Calculated properties

| formula | case | functional | remark | surface-normal component of the infrared intensity per cell [km/mol] |
|---|---|---|---|---|
| α-cristobalite SiO₂(101) slab bearing 4.9 single silanols (≡Si-OH) per square nanometer of surface | band of the antisymmetric Si-O stretch of O bonded to two Si (one mode per cell) at the reacting site after the step O-H* + Si(nPr)(OMe)3 → O-Si(OMe)3* + C3H8, 1.6 nm² surface cell | r2SCAN+rVV10 | not checked against measurements; the product may have lower forms | 240 |
| amorphous InGaZnO4 with 6.9 OH per nm² | band of the O-H stretch of OH bonded to Ga (one mode per cell) at the reacting site before the step O-HfCl3* + H2O → O-HfCl2(OH)* + HCl (earlier: HfCl4 binds at O-H and loses Cl as HCl), 1.2 nm² cell | r2SCAN+rVV10 | not checked against measurements; one small patch, and a learned potential made the glass; other bonds also changed, which the equation doesn't show | 12 |
| (0001)-oriented β-Si₃N₄ with 6.0 NH₂ and 6.0 NH surface species per nm² | band of the antisymmetric Si-N stretch of NH bonded to two Si (one mode per cell) at the reacting site before the step Ru(dmbd)(CO)3 → Ru(dmbd)(CO)2* + CO (dmbd = 2,3-dimethylbutadiene), 1.5 nm² surface cell | r2SCAN+rVV10 | not checked against measurements; less sure, as it couples to atoms that were held | 3.4 |
| otherwise H-covered Si(001)-2×1 | band of the antisymmetric deformation of SiH3 bonded to Si (2 modes per cell) at the reacting site after the step Si2H6(g) → SiH3* + SiH3* (at the two atoms of one dimer (bare Si and bare C)), 2.4 nm² cell | rev-vdW-DF2 | not checked against measurements; the product may have lower forms | 7.7 |
| hydroxylated alpha-Al₂O₃ (0001) carrying 15.3 × 10¹⁴ bridging OH/cm² | band of the skeletal bend at CH bonded to two C and Ru (mixed with the antisymmetric Ru-C stretch of CH bonded to two C and Ru; one mode per cell) at the reacting site after the step O-H* + Ru(EtCp)2 → O-Ru(EtCp)* + EtCpH, 1.4 nm² surface cell | GGA-PBEsol | not checked against measurements; the product may have lower forms | 2.9 |